Task: estimate the r2SCAN result for a (001)-oriented surface of Sc3Se (#63).
Answer: E_surf 1.17 J/m^2

Task: estimate the r2SCAN result for a (023)-oriented surface of Y2HfO5 (#63).
Answer: E_surf 1.14 J/m^2

Task: estimate the r2SCAN result for a (110)-oriented surface of Sr5Si2N6 (#15).
Answer: E_surf 0.95 J/m^2

Q: What does r2SCAN+rVV10 give for a (100)-oriented surface of CuHg2BSe4 (#82)?
A: The E_surf is 0.46 J/m^2.

Q: What does r2SCAN+rVV10 give for the (01-11) surface of 2H-CdI2 (P-3m1)?
A: The E_surf is 0.22 J/m^2.

Task: estimate the r2SCAN+rVV10 result for a (131)-oriented surface of PmHg2Te (#63).
Answer: E_surf 0.68 J/m^2

Task: estimate the r2SCAN result for a (010)-oriented surface of Sr2Sc2O5 (#64) (remark: perhaps lowered by a distortion).
Answer: E_surf 0.83 J/m^2

Task: estimate the r2SCAN result for the (110) surface of Mg3NF3 (Pm-3m).
Answer: E_surf 1.40 J/m^2